## ScBC (space group #187)
GGA-PBEsol results
volume: 8.7 Å³ per atom

## cubic Rb2Te
r2SCAN+rVV10 results
mean electron effective mass: 0.32 electron masses